DFT results

At the r2SCAN, against HSE06's band edges level, a V_O center in SrPdTeO6 (P312, no. 149) shows an O vacancy donor level below the CBM of 1.78 eV, a deepest defect transition level, from the nearer of the VBM and CBM of 1.64 eV and an EA − EV of 2.72 eV.

According to r2SCAN, against HSE06's band edges, a V_O center in Rb5NdO4 (Pbca, no. 61) (remark: 4f levels left out) has an O vacancy donor level below the CBM of 0.69 eV and a deepest defect transition level, from the nearer of the VBM and CBM of 0.82 eV.